{"compound": "amorphous SiO2 slab with an areal density of 4.1 OH per nm²", "system": "etch step (*O)3SiF + HF(g) + HF(g) → (*O)2SiF2 + *OH + HF(g) (HF breaking the Si-O back bond, with a second HF as the proton's relay), Si site, starting bonds (Å): F 1.59, O 1.60, O 1.62, O 1.63, cell 1.45 nm²", "method": "transition-state theory on ωB97M-V//r²SCAN+rVV10", "remark": "r2SCAN+rVV10 missed its lab check on barriers; a higher saddle may lie on the way; one patch of a glass that a learned potential made; one site of one small amorphous model; the reference surface relaxed to a lower form; the surface is metastable, as it has a lower form", "log10 k_ads→TS (s⁻¹) at 25 °C, adsorbed state as reactant": -6.0, "log10 k_ads→TS (s⁻¹) at 250 °C, adsorbed state as reactant": 1.6, "log10 k_ads→TS (s⁻¹) at 600 °C, adsorbed state as reactant": 5.7}
{"compound": "lone Ta ad-atom on Nb(110)", "method": "transition-state theory on PBEsol with r²SCAN+rVV10's prefactor", "remark": "the same calculation in r2SCAN+rVV10 missed its lab check on barriers", "hopping rate per path in the easiest direction at 25 °C [s⁻¹]": 170000, "hopping rate per path in the easiest direction at 100 °C [s⁻¹]": 4.2e+06, "hopping rate per path in the easiest direction at 250 °C [s⁻¹]": 1.6e+08, "hopping rate per path in the easiest direction at 400 °C [s⁻¹]": 1.2e+09}
{"compound": "2H-AlN", "system": "vacancy-zinc pair (VAl–ZnAl), M_tot = 2 μ_B at q = 0, M_tot = 3 μ_B at q = -1", "method": "HSE06 hybrid DFT", "remark": "the spin is unsure; may be a broken-symmetry spin state; such energies were too low in their lab check", "vertical emission energy for radiative capture of an electron by the defect in charge state 0 [eV]": 3.58, "vertical photoionization energy for electron emission from charge state -1 [eV]": 4.60, "vertical emission energy for radiative capture of a hole by the defect in charge state -1 [eV]": 0.99, "vertical excitation energy from the VBM to the defect level, initial charge state 0 [eV]": 2.01}
{"compound": "zinc-blende SiGe", "space_group": "F-43m", "system": "S on Si's site, an ordered alloy, charge +1, spin 1/2, about Td symmetry, nucleus: Ge with 4 Si at 2.40 Å, 7.75 Å from the atom with the most spin, mean of 12 alike", "method": "PBEsol on HSE06 geometries", "Voronoi spin population of the atom [electrons]": 0.004}
{"compound": "zincite (ZnO)", "system": "nitrogen-silver pair (NO–AgZn), global-minimum configuration found for each charge state", "method": "HSE06 hybrid DFT", "remark": "its two charges lie on unlike sites or axes; not checked against measurements", "Fermi level above EV at which the stable charge state changes between +2 and 0, for a hydrostatic volume change of -1.5% [eV]": 0.919, "Fermi level above EV at which the stable charge state changes between +2 and 0, for a hydrostatic volume change of +1.5% [eV]": 1.152, "(+2/0) charge transition level above the VBM at -2% biaxial strain in the (001) plane [eV]": 0.837, "(+2/0) charge transition level above the VBM at +2% biaxial strain in the (001) plane [eV]": 1.273, "thermodynamic transition level (+2/0) relative to the valence band maximum, uniaxial stress along [100] giving -1% strain, energetically preferred orientation [eV]": 0.984, "thermodynamic transition level (+2/0) relative to the valence band maximum, uniaxial stress along [100] giving +1% strain, energetically preferred orientation [eV]": 1.044}
{"compound": "short-circuited IrO2(100)/Pca2_1-Hf0.5Zr0.5O2(001)/IrO2(100) heterostructure with each electrode terminated by its O plane", "system": "8 cation planes thick, ordered alloy, rutile IrO2 strained to fit the film, abrupt single-domain model, polarization counted from cubic fluorite, with 1/2 O removed for each outermost cation at its top interface, polarized toward the top interface, planes counted from the interface that the polarization points away from", "method": "r²SCAN+rVV10", "remark": "not checked against measurements; an electrode reconstructed; the film became distorted at an interface", "average cation Bader charge in cation layer 1 [e]": 2.65, "average cation Bader charge in cation layer 2 [e]": 2.67, "average cation Bader charge in cation layer 3 [e]": 2.67, "average cation Bader charge in cation layer 4 [e]": 2.67, "average cation Bader charge in cation layer 5 [e]": 2.67, "average cation Bader charge in cation layer 6 [e]": 2.67}
{"compound": "Ge_2Si≡Ge• centre near the interface of SiO2 on relaxed Si0.25Ge0.75(001)", "system": "0.5 Å into the Si0.25Ge0.75 from interface 2, total charge 0, reaction: Ge• + HF → Ge-F + H", "method": "RPBE", "remark": "one path at one site in one model; not checked against measurements", "ΔE_rxn (separated reactants → separated products) [eV]": 1.35}
{"compound": "RuAl", "space_group": "#221", "system": "free-standing 1.12 nm thick (111) film, 13-atomic-layer slab, Al termination on both surfaces, 300 K, current ∥ [1-21]", "method": "r2SCAN meta-GGA", "remark": "not checked against measurements", "σ/σ_bulk (same constant τ)": 0.219}
{"compound": "a-InGaZnO (In:Ga:Zn = 1:4:1)", "system": "O atom (of a hydroxyl; neighbours Ga at 1.93 Å (which has 5 O), In at 2.30 Å (6 O); H at 0.967 Å; 0.97 Å from the defect) at interstitial H (charge +1; as a hydroxyl; nearest metals Ga at 2.4 Å, In at 2.8 Å, Ga at 2.8 Å, Ga at 3.0 Å and In at 3.1 Å)", "method": "r2SCAN meta-GGA", "remark": "such values missed their lab check; a learned potential made the glass; the sign means little, as η is near 1", "¹⁷O quadrupolar coupling constant C_Q [MHz]": 7.46, "electric field gradient asymmetry parameter": 0.80}
{"compound": "rhombohedral Sb2Te3", "space_group": "#166", "system": "cobalt replacing antimony (CoSb)", "method": "r²SCAN+rVV10 with HSE06 band edges", "remark": "a further charge may be stable; this method missed its lab check", "most positive stable charge state [e]": 0.00}
{"compound": "Y-doped wurtzite ZnO with Y on 12.5% of cation sites and charge-compensating vacancies on 6.25% of cation sites", "system": "zero pressure, one Zn39Y6O48 SQS, single-domain state", "method": "r²SCAN+rVV10", "clamped-ion piezoelectric coefficient e33 [C/m²]": -0.62, "internal-strain term of e33 [C/m²]": 2.15, "clamped-ion elastic constant C33 [GPa]": 306}
{"compound": "the gas-phase dissociative electron attachment e⁻ + SeH(hmds) → SeH + hmds⁻", "system": "hmds: bis(trimethylsilyl)amido", "method": "r²SCAN-D4//ωB97X-D3(BJ)", "remark": "not checked against measurements", "thermochemical threshold at 0 K [eV]": -0.11}